{"formula": "EuNi₂Pt₃H₃", "sg": "P6mm", "xc": "r²SCAN", "K0 [GPa]": 152}
{"formula": "Na₄NbS₂F₃", "sg": "R3m", "xc": "HSE06+D3", "volume per atom [Å3/atom]": 14}
{"formula": "barium hexafluorohafnate", "sg": "Fm3̄m", "xc": "r²SCAN", "centre of gravity of the occupied Ba p-orbital PDOS [eV]": -7.88}
{"formula": "KGdCuO₃", "sg": "C2/m", "xc": "r²SCAN", "ΔHf [eV atom⁻¹]": -2.2}
{"formula": "TlFeCl6", "sg": "R-3", "xc": "r2SCAN+rVV10", "maximum local moment m_max [Bohr magnetons]": 3.93, "magnetisation μ0M [T]": 0.00, "energetic preference for ferromagnetism over the lowest-lying alternative ordering [meV per magnetic atom]": -17}
{"formula": "CaMn₂O₄", "sg": "Cmcm", "case": "transition: Néel", "xc": "r2SCAN+U+rVV10 fit to orders", "Weiss constant from a fit to ordered spin states [K]": -14, "spin-wave bandwidth (total-energy mapping method) [meV]": 47, "magnon velocity from energy mapping [km s⁻¹]": 8.1}
{"formula": "Sc6Ta3N7", "sg": "R-3m", "xc": "r²SCAN", "lowest plasma frequency ωp along any direction [eV]": 1.76, "largest principal plasma frequency [eV]": 2.77, "root mean square Fermi velocity [10⁵ m/s]": 4.16, "bulk resistivity times mean free path, ρ0λ [10⁻¹⁶ Ω m²]": 35.4, "best-axis ρλ product [10⁻¹⁶ Ω m²]": 28.4, "(ρλ)_max (worst axis) [10⁻¹⁶ Ω m²]": 69.5}
{"formula": "MnVO₄", "sg": "P2/c", "xc": "r2SCAN+U", "volume per atom [Å3/atom]": 10}